Relaxed structures from a DFT study of MgZnO2 (Pmc21) with Ge on 3.12% of the Mg sites (6.6×10²⁰ cm⁻³); ordered alloy, periodic array of neutral dopants, at the undoped r2SCAN lattice

They can include metastable forms, forms that only their symmetry keeps from distorting, and reference structures, such as a clean host or a free molecule. Many lattices were held, and may come from another functional.

A doped cell (1 Ge, 31 Mg, 64 O and 32 Zn atoms), relaxed in r2SCAN on the undoped crystal's lattice:
128
Lattice="6.5291 0 10.3053 6.5291 0 -10.3053 6.5291 11.228 0" pbc="T T T"
Mg 9.782 4.657 -7.739
Zn 11.429 7.489 -7.723
Zn 8.132 1.873 -7.625
Mg 13.058 10.29 -7.616
O 8.159 3.761 -7.116
O 9.8 6.527 -7.136
O 11.426 9.361 -7.112
O 6.529 0.917 -7.017
Mg 9.755 0.939 -5.187
Zn 11.416 3.785 -5.202
Mg 9.803 6.566 -5.159
Mg 6.529 0.953 -5.057
Zn 8.167 3.751 -5.115
Mg 13.058 6.576 -5.149
Zn 11.423 9.352 -5.117
Zn 14.694 9.352 -5.117
O 8.176 7.457 -4.567
O 11.427 7.472 -4.55
O 4.898 1.865 -4.531
O 8.16 1.865 -4.531
O 6.529 4.7 -4.53
O 9.791 4.714 -4.537
O 9.796 10.311 -4.532
O 13.058 10.297 -4.511
Zn 11.402 1.881 -2.705
Mg 13.058 4.639 -2.598
Mg 6.529 4.661 -2.556
Mg 9.797 4.658 -2.568
Zn 8.168 7.485 -2.584
Zn 11.425 7.486 -2.557
Zn 14.691 7.486 -2.557
Mg 9.779 10.289 -2.555
Mg 16.338 10.289 -2.555
Zn 4.886 1.87 -2.539
Zn 8.172 1.87 -2.539
Mg 13.058 10.268 -2.536
O 11.428 3.729 -1.986
O 4.894 3.757 -1.971
O 8.165 3.757 -1.971
O 6.529 6.542 -1.979
O 9.791 6.532 -1.962
O 13.058 6.512 -1.976
O 8.13 9.378 -1.995
O 11.414 9.371 -1.967
O 14.702 9.371 -1.967
O 3.237 0.939 -1.943
O 6.529 0.918 -1.942
O 9.822 0.939 -1.943
Ge 13.058 0.933 -0.137
Mg 3.24 0.964 0.03
Mg 6.529 0.961 0.042
Mg 9.819 0.964 0.03
Zn 4.895 3.735 0.022
Zn 8.163 3.735 0.023
Zn 11.449 3.74 -0.012
Zn 14.667 3.74 -0.012
Mg 6.529 6.58 -0.011
Mg 9.787 6.569 0.005
Mg 13.058 6.561 -0.005
Mg 16.329 6.569 0.005
Zn 8.148 9.37 -0.019
Zn 11.432 9.366 0.032
Zn 14.684 9.366 0.032
Zn 17.968 9.37 -0.019
O 4.877 1.858 0.62
O 8.181 1.858 0.62
O 3.238 4.681 0.592
O 6.529 4.711 0.584
O 9.821 4.681 0.592
O 13.058 4.688 0.62
O 4.905 7.498 0.586
O 8.153 7.498 0.586
O 11.426 7.467 0.576
O 14.69 7.467 0.576
O 9.769 10.312 0.585
O 13.058 10.316 0.65
O 16.347 10.312 0.585
O 1.527 1.819 0.674
O 11.531 1.819 0.674
O 6.529 10.396 0.712
Zn 4.911 1.859 2.646
Zn 8.147 1.859 2.646
Mg 6.529 4.674 2.556
Mg 9.806 4.657 2.566
Mg 13.058 4.66 2.597
Zn 8.158 7.489 2.583
Zn 11.427 7.467 2.564
Zn 14.689 7.467 2.564
Mg 9.774 10.261 2.553
Mg 16.343 10.261 2.553
Zn 11.455 1.873 2.68
Mg 13.058 10.282 2.655
O 3.237 0.897 3.149
O 9.821 0.897 3.149
O 4.894 3.778 3.115
O 8.164 3.778 3.115
O 11.394 9.348 3.114
O 14.722 9.348 3.114
O 11.428 3.761 3.19
O 6.529 6.54 3.181
O 9.788 6.527 3.169
O 13.058 6.53 3.186
O 8.161 9.361 3.193
O 6.529 0.923 3.254
Mg 9.832 0.939 5.118
Zn 8.172 3.785 5.103
Mg 9.785 6.566 5.146
Zn 11.377 9.323 5.098
Zn 14.739 9.323 5.098
Zn 11.421 3.751 5.19
Mg 13.058 6.572 5.163
Mg 6.529 0.955 5.326
O 4.795 1.924 5.592
O 8.263 1.924 5.592
O 13.058 10.172 5.571
O 6.529 4.705 5.74
O 11.411 7.457 5.738
O 9.796 4.714 5.768
O 8.16 7.472 5.755
O 9.792 10.311 5.774
O 6.529 0.918 7.41
Zn 8.186 1.881 7.6
Mg 13.058 10.229 7.551
Mg 9.79 4.658 7.738
Zn 11.419 7.485 7.721
O 8.159 3.729 8.32
O 9.797 6.532 8.343
O 11.457 9.378 8.31
